First-principles data

| formula | symmetry | theory | compression modulus [GPa] |
|---|---|---|---|
| La₂Ag₂SiSn | P3m1 | PBEsol | 75 |
| Pb₂Sr₆SO | Fm3̄m | PBEsol | 39 |